DFT results

Formula  Space group  Theory  Average volume per atom [Å3/atom]
CsWO3(OH)  P21  r2SCAN meta-GGA  18.2